Simulation summary

formula & symmetry & method & remark & energy relative to the P63/mmc phase [meV atom⁻¹] \\
\hline
cubic PtSn & #221 & MACE-MPA-0 (machine-learned potential) & - & 360.1 \\
rhombohedral vanadium aluminium carbide & #166 & vdW-DF-cx & doubtful: it includes the strain energy of another functional's geometry & 89.31 \\
Re2GaC & C2/m & r2SCAN-L & doubtful: it includes the strain energy of another functional's geometry & -23.40 \\
Mn3Ga & Pmm2 & DFT-LDA & doubtful: it includes the strain energy of another functional's geometry & 106.8 \\
SnAu & R-3m & RPA@r2SCAN & doubtful: it includes the strain energy of another functional's geometry & 46.75 \\
wurtzite mercuric telluride & - & optPBE-vdW & - & -127.1 \\